1. α-cristobalite SiO2 cut along the (101) plane and hydroxylated to 4.9 Q³ Si–OH groups per nm², etch step (*O)3SiH + H2O(g) → (*O)3Si(OH) + H2(g) (H2O replacing H), cell area 1.63 nm²: HSE06-D3(BJ)//r2SCAN+rVV10 with a ωB97M-V cluster correction (remark: r2SCAN+rVV10 missed its lab check on barriers) activation barrier (from the adsorbed state) 2.02 eV, transition-state energy (relative to the separated reactants) 1.31 eV, reverse barrier (from the adsorbed products) 2.47 eV
2. stepped Si(001)-2x1:H surface, SB steps, rebonded edge structure, reaction SiHCl3(g) + H* → SiHCl2* + HCl(g) (exchange with a surface group; the two bonds swap partners) at a surface Si atom that is rebonded to a step, 4.73 nm² supercell: ωB97M-V//r2SCAN+rVV10 with a CCSD(T) cluster correction (remark: not checked against measurements) activation barrier (from the adsorbed state) 2.16 eV, transition-state energy (relative to the separated reactants) 1.73 eV, reverse barrier (from the adsorbed products) 1.51 eV, overall barrier (largest rise from any state to a later one, desorption included) 2.16 eV